Computed values

[G0W0@ωB97X-D3(BJ)//ωB97X-D3(BJ)] gaseous Ti(NMe2)(OH)2, name: (dimethylamido)dihydroxotitanium (remark: not checked against measurements): BE of occupied level 7 (levels counted from the highest, degeneracies grouped) = 13.7 eV, BE of occupied level 8 (levels counted from the highest, degeneracies grouped) = 15.0 eV, BE of occupied level 9 (levels counted from the highest, degeneracies grouped) = 15.3 eV, BE of occupied level 10 (levels counted from the highest, degeneracies grouped) = 15.5 eV, BE of occupied level 11 (levels counted from the highest, degeneracies grouped) = 16.0 eV, BE of occupied level 12 (levels counted from the highest, degeneracies grouped) = 16.8 eV
[G0W0@ωB97X-D3(BJ)//ωB97X-D3(BJ)] gaseous Nb(O)Me3, name: trimethyloxoniobium (remark: not checked against measurements): BE of occupied level 7 (levels counted from the highest, degeneracies grouped) = 21.9 eV, BE of occupied level 8 (levels counted from the highest, degeneracies grouped) = 26.7 eV
[G0W0@ωB97X-D3(BJ)//ωB97X-D3(BJ)] gaseous Cu(nacnac)(CNMe), name: (N,N'-dimethyl-2,4-pentanediiminato)(methyl isocyanide)copper (remark: not checked against measurements): BE of occupied level 7 (levels counted from the highest, degeneracies grouped) = 9.5 eV, BE of occupied level 8 (levels counted from the highest, degeneracies grouped) = 10.0 eV, BE of occupied level 9 (levels counted from the highest, degeneracies grouped) = 10.5 eV, BE of occupied level 10 (levels counted from the highest, degeneracies grouped) = 10.8 eV, BE of occupied level 11 (levels counted from the highest, degeneracies grouped) = 12.1 eV, BE of occupied level 12 (levels counted from the highest, degeneracies grouped) = 12.1 eV
[G0W0@ωB97X-D3(BJ)//ωB97X-D3(BJ)] gaseous MoH2F, name: fluorodihydridomolybdenum (remark: not checked against measurements): BE of occupied level 7 (levels counted from the highest, degeneracies grouped) = 14.7 eV, BE of occupied level 8 (levels counted from the highest, degeneracies grouped) = 15.2 eV, BE of occupied level 9 (levels counted from the highest, degeneracies grouped) = 15.5 eV, BE of occupied level 10 (levels counted from the highest, degeneracies grouped) = 35.4 eV
[G0W0@ωB97X-D3(BJ)//ωB97X-D3(BJ)] gaseous CFBr3, name: tribromofluoromethane: BE of occupied level 7 (levels counted from the highest, degeneracies grouped) = 17.9 eV
[G0W0@ωB97X-D3(BJ)//ωB97X-D3(BJ)] gaseous ReOCl3, name: trichlorooxorhenium (remark: not checked against measurements): BE of occupied level 7 (levels counted from the highest, degeneracies grouped) = 13.8 eV, BE of occupied level 8 (levels counted from the highest, degeneracies grouped) = 14.6 eV, BE of occupied level 9 (levels counted from the highest, degeneracies grouped) = 14.6 eV, BE of occupied level 10 (levels counted from the highest, degeneracies grouped) = 14.9 eV, BE of occupied level 11 (levels counted from the highest, degeneracies grouped) = 15.1 eV, BE of occupied level 12 (levels counted from the highest, degeneracies grouped) = 15.4 eV
[G0W0@ωB97X-D3(BJ)//ωB97X-D3(BJ)] gaseous Se(vinyl)2, name: divinylselenium: BE of occupied level 7 (levels counted from the highest, degeneracies grouped) = 15.8 eV, BE of occupied level 8 (levels counted from the highest, degeneracies grouped) = 16.2 eV, BE of occupied level 9 (levels counted from the highest, degeneracies grouped) = 18.3 eV, BE of occupied level 10 (levels counted from the highest, degeneracies grouped) = 19.5 eV
[G0W0@ωB97X-D3(BJ)//ωB97X-D3(BJ)] gaseous TiCpF3, name: (cyclopentadienyl)trifluorotitanium (remark: not checked against measurements): BE of occupied level 7 (levels counted from the highest, degeneracies grouped) = 15.0 eV, BE of occupied level 8 (levels counted from the highest, degeneracies grouped) = 15.2 eV, BE of occupied level 9 (levels counted from the highest, degeneracies grouped) = 15.4 eV, BE of occupied level 10 (levels counted from the highest, degeneracies grouped) = 18.5 eV, BE of occupied level 11 (levels counted from the highest, degeneracies grouped) = 19.0 eV, BE of occupied level 12 (levels counted from the highest, degeneracies grouped) = 23.6 eV
[G0W0@ωB97X-D3(BJ)//ωB97X-D3(BJ)] gaseous Si(CF3)Cl2, name: dichloro(trifluoromethyl)silicon (remark: not checked against measurements): BE of occupied level 7 (levels counted from the highest, degeneracies grouped) = 13.9 eV, BE of occupied level 8 (levels counted from the highest, degeneracies grouped) = 14.0 eV, BE of occupied level 9 (levels counted from the highest, degeneracies grouped) = 14.8 eV, BE of occupied level 10 (levels counted from the highest, degeneracies grouped) = 15.1 eV, BE of occupied level 11 (levels counted from the highest, degeneracies grouped) = 15.4 eV, BE of occupied level 12 (levels counted from the highest, degeneracies grouped) = 16.0 eV
[G0W0@ωB97X-D3(BJ)//ωB97X-D3(BJ)] gaseous TiCl3(NHMe), name: trichloro(methylamido)titanium (remark: not checked against measurements): BE of occupied level 7 (levels counted from the highest, degeneracies grouped) = 12.9 eV, BE of occupied level 8 (levels counted from the highest, degeneracies grouped) = 13.3 eV, BE of occupied level 9 (levels counted from the highest, degeneracies grouped) = 13.4 eV, BE of occupied level 10 (levels counted from the highest, degeneracies grouped) = 15.4 eV, BE of occupied level 11 (levels counted from the highest, degeneracies grouped) = 15.8 eV, BE of occupied level 12 (levels counted from the highest, degeneracies grouped) = 17.2 eV
[G0W0@ωB97X-D3(BJ)//ωB97X-D3(BJ)] gaseous CClBr3, name: tribromochloromethane: BE of occupied level 7 (levels counted from the highest, degeneracies grouped) = 19.9 eV
[G0W0@ωB97X-D3(BJ)//ωB97X-D3(BJ)] gaseous Fe(NO), name: nitrosyliron (remark: not checked against measurements; a ground state's spin is unsure; spin-contaminated): BE of occupied level 7 (levels counted from the highest, degeneracies grouped) = 12.6 eV, BE of occupied level 8 (levels counted from the highest, degeneracies grouped) = 15.1 eV, BE of occupied level 9 (levels counted from the highest, degeneracies grouped) = 16.7 eV, BE of occupied level 10 (levels counted from the highest, degeneracies grouped) = 16.9 eV, BE of occupied level 11 (levels counted from the highest, degeneracies grouped) = 17.5 eV, BE of occupied level 12 (levels counted from the highest, degeneracies grouped) = 21.1 eV
[G0W0@ωB97X-D3(BJ)//ωB97X-D3(BJ)] gaseous MoMeCl4, name: tetrachloro(methyl)molybdenum (remark: not checked against measurements): BE of occupied level 7 (levels counted from the highest, degeneracies grouped) = 12.4 eV, BE of occupied level 8 (levels counted from the highest, degeneracies grouped) = 13.1 eV, BE of occupied level 9 (levels counted from the highest, degeneracies grouped) = 13.3 eV, BE of occupied level 10 (levels counted from the highest, degeneracies grouped) = 13.8 eV, BE of occupied level 11 (levels counted from the highest, degeneracies grouped) = 13.8 eV, BE of occupied level 12 (levels counted from the highest, degeneracies grouped) = 14.1 eV
[G0W0@ωB97X-D3(BJ)//ωB97X-D3(BJ)] gaseous SbHF, name: fluorohydridoantimony (remark: not checked against measurements): BE of occupied level 7 (levels counted from the highest, degeneracies grouped) = 14.8 eV, BE of occupied level 8 (levels counted from the highest, degeneracies grouped) = 18.3 eV, BE of occupied level 9 (levels counted from the highest, degeneracies grouped) = 19.0 eV, BE of occupied level 10 (levels counted from the highest, degeneracies grouped) = 35.4 eV